Formula	Symmetry	System	Theory	Energy of adsorption of carbon from D4-corrected HSE06 [eV]
Cu2CdSiSe4	I-42m	(001) surface	the study of adsorption in HSE06+D4 (starting from r2SCAN's structures)	4.86
CuGeAsTe	I2$_{1}$2$_{1}$2$_{1}$	(112) surface plane	the study of adsorption in HSE06+D4 (starting from r2SCAN+rVV10's structures)	3.24